reaction Ti(N(CH3)2)2Cl2* + SiCl3* → Ti(N(CH3)2)2Cl* + SiCl4* on Si/Ti-terminated Ti5Si3(0001) by optB88-vdW//rev-vdW-DF2 (remark: this method puts whole depositions too far uphill; the program warned about an electronic state) → reaction energy (each species adsorbed separately) 1.11 eV
clean TiN(100) slab, C atom (in C11H10Co2O5; bonded to 2 C and 2 Co) of the adsorbed product of the step CCTBA → CO* + C11H10Co2O5* (CCTBA dissociates at its Co-C bond), at a coverage of 0.86/nm² by RPBE ΔSCF on r2SCAN+rVV10 geometries (remark: not checked against measurements; the product may have lower forms; a charge-transfer final state, so the main line may lie higher) → core-level C 1s binding-energy shift (relative to C bonded to 2 C and 2 Co in gaseous CCTBA, after adding the adsorbate-free surface's work function) -3.27 eV
amorphous In-Ga-Zn oxide (In:Ga:Zn = 2:3:1), O atom (neighbours Ga at 1.80 Å (which has 4 O), Ga at 1.86 Å (5 O)), defect-free, quenched sample 4, 1 eV broadening, energy scale calibrated to ZnO's measured peak by r2SCAN with half a core hole (remark: such values missed their lab check; a learned potential made the glass) → onset of the O K-edge absorption (where the cross-section reaches 0.25 Mb) 531.78 eV, centroid of the O K-edge absorption (over 528 to 548 eV) 538.89 eV, peak energy of the O K-edge absorption (1st of 3 peaks) 533.4 eV, peak energy of the O K-edge absorption (2nd of 3 peaks) 536.3 eV, peak energy of the O K-edge absorption (3rd of 3 peaks) 540.8 eV
reaction SiH3CH3* → CH3* + SiH3* on Ni/Si-terminated NiSi(111) precovered with 1.9 dmap per nm², 1.54 nm² cell, dmap: 1-dimethylamino-2-propoxide by r2SCAN+rVV10//rev-vdW-DF2 (remark: the same calculation in rev-vdW-DF2 missed its lab check on clean surfaces' barriers; the layer has a lower arrangement that the search missed; a lower path, on which other bonds change too, may exist) → reverse activation barrier from the separately adsorbed products 3.04 eV, energy of the transition state relative to the gas-phase reactant 1.34 eV
Hf-N scission by HCl at an oxidized Hf nitride surface (aqueous, cluster model HfF3-NHHf(OH)3), with 3 extra waters treated explicitly, 1 mol L⁻¹ preassembled etchant, metal first coordinates the incoming group by ωB97M-V/SMD//B3LYP-D4 (remark: this method missed its lab check; includes the metal's uptake of water; the metal may hold too few waters; forms with a further bridge, which can be much lower, were left out) → electronic energy of the reactant complex relative to the separated reactants -278.3 kJ/mol, electronic energy of the first transition state relative to the separated reactants (Hf-Cl forms) -250.3 kJ/mol, electronic energy of the intermediate relative to the separated reactants (with the bond whole and a new group other than water on the metal) -304.6 kJ/mol, electronic energy of the second transition state relative to the separated reactants (Hf-N breaks) -230.8 kJ/mol, electronic energy of the product complex relative to the separated reactants -336.3 kJ/mol
adsorbate-free Nb(110) surface, ordered monolayer of the thiol C6H6S (R-SH → RS* + ½ H2, R = phenyl), coverage 3.72 molecules nm⁻², 2 per surface cell by rev-vdW-DF2 (remark: not checked against measurements) → work function of the uncoated surface 4.69 eV
Ti in P6_3/mmc, no. 194, self-supporting film (orientation (0001), thickness 1.39 nm), thickness of 6 atomic planes by r²SCAN (remark: magnetic here, unlike the bulk, perhaps spuriously; functionals differ widely on its moments) → largest atomic magnetic moment 0.90 μB, lowest atomic magnetic moment (negative if opposed to the largest) -0.28 μB, net sum of the atomic magnetic moments (per 6-atom cell) 1.32 μB
C adatom on Au(100) by PBEsol (remark: not checked against measurements) → adsorption energy from the free atom (negative if bound) -5.427 eV
vitreous Nb2O5, reaction Nb-O + H2 → Nb-H + H-O of one molecule with one Nb-O bond, min. found across such bonds by rev-vdW-DF2 on r2SCAN+rVV10 geometries (remark: barely checked against measurements; a learned potential made the glass; probably about 0.2 eV too low, to judge by coupled cluster on molecules; the search is unsure in glasses with a metal; reducing the cations instead may be far more favourable; the attacked bond doesn't fully break) → transition-state energy (relative to the free gas and the empty glass) 0.69 eV
GaAlAs2 (space group P-4m2) in which C replaces 1.56% of the As atoms (3.4×10²⁰ cm⁻³), ordered alloy, neutral dopants in a periodic supercell, undoped r2SCAN lattice parameters, without SOC by LAK on r2SCAN geometries (remark: not checked against measurements) → energy of the conduction valley at Γ relative to the band edge (undoped host) 0.144 eV, change on doping in the energy of the conduction valley at Γ relative to the band edge -0.042 eV, energy of the conduction valley at 0.94 of the way from Γ to M relative to the band edge (undoped host) 0.248 eV, change on doping in the energy of the conduction valley at 0.94 of the way from Γ to M relative to the band edge 0.018 eV
baddeleyite-type HfO2, tin–tin complex (Sn_Hf–Sn_Hf), most stable geometry for each charge state by r²SCAN (remark: not checked against measurements) → relaxation volume (charge -2, Fermi level at the valence band top) 18.3 Å³, relaxation volume (charge -2, Fermi level at the conduction band bottom) 16.5 Å³, slope of the formation energy with tensile biaxial strain in the (001) plane (charge -2, Fermi level at the valence band top) -248 meV/%, slope of the formation energy with tensile strain under uniaxial stress along [100] (charge -2, Fermi level at the valence band top) -186 meV/%
bare molybdenum (110) substrate, loss peak (mostly the antisymmetric stretch of H bonded to Mo and Si) in the infrared difference spectrum (after less before, reacting groups only, field normal to the surface, 20 cm-1 line width) of the step SiH3* → SiH2* + H* (earlier: SiH4 dissociates at its bond to H), 1.1 nm² surface cell by r2SCAN+rVV10 (remark: not checked against measurements; the product may have lower forms) → infrared intensity lost (per cell, as that of one line of the same height) 2.1 km/mol
amorphous In-Ga-Zn oxide (In:Ga:Zn = 3:2:1), O atom (bonded to 1 In and 2 Ga; 2.92 Å from the defect) at interstitial H (charge -1; as a hydroxyl; nearest metals Ga at 2.3 Å, Zn at 2.6 Å, In at 2.7 Å, Ga at 2.7 Å and Ga at 3.0 Å) by r²SCAN (remark: not checked against measurements; a learned potential made the glass; it may ionize in a larger cell; metals trap two of the electrons, and in HSE06 such forms are almost never as stable as charge +1; without the cell's charged background, about 0.2 eV higher per unit of positive charge; with the core hole its sign may differ) → initial-state O 1s binding-energy shift (relative to its element's mean in the defect-free film) 0.30 eV, initial-state O 1s binding-energy shift (relative to the same atom without the defect) 0.01 eV
diamond-cubic Ge, hydrogen–gallium complex (H_i–Ga_Ge), at the measured lattice, charge 0, Cs but nearly C3v symmetry by HSE06 → bond length H-Ge (at the defect, 64-site cell, one k-point) 1.579 Å
gaseous IrHCl2, name: dichlorohydridoiridium by binary-encounter-Bethe (BEB) theory on G0W0 levels//ωB97X-D3(BJ) (remark: not checked against measurements) → total electron-impact ionization cross section at 10 eV 0.0316 Å², total electron-impact ionization cross section at 12 eV 0.533 Å², total electron-impact ionization cross section at 15 eV 2.29 Å², total electron-impact ionization cross section at 20 eV 5.63 Å², total electron-impact ionization cross section at 30 eV 9.83 Å², total electron-impact ionization cross section at 50 eV 13.0 Å²
amorphous In-Ga oxide (In:Ga = 1:5), O atom (bonded to 1 In and 2 Ga; 3.25 Å from the defect) at interstitial H (charge -1; as H on metal; nearest metals Ga at 1.5 Å, In at 2.3 Å, Ga at 2.3 Å, Ga at 3.5 Å and Ga at 3.5 Å) by HSE06 on r2SCAN geometries (remark: such values missed their lab check; a learned potential made the glass; usually not the lowest form at this charge; includes a lasting rearrangement of the glass) → quadrupole coupling C_Q of ¹⁷O 7.08 MHz